Simulation summary

crystal & space group & theory & atomic volume [Å^3/atom] \\
\hline
Ge1 O6 Y2 Zn1 & R3, no. 146 & r2SCAN & 11.4 \\